Calculated properties

| compound | symmetry | case | method | remark | result |
|---|---|---|---|---|---|
| Sc₃CoAu₂ | P4/mmm, no. 123 | Nb_{Sc} (13-fold site), substitution level 1/12 | r²SCAN | - | a-axis lattice constant 3.267 Å; unit-cell parameter c 10.17 Å; ⟨d⟩ from the doped site to its 13 NNs 2.930 Å; change in average atomic volume -0.325 % |
| Cd4HgO5 | I4/m | - | SevenNet-0 (machine-learned potential) | without LO-TO splitting | top zone-centre optical mode 342 cm^-1 |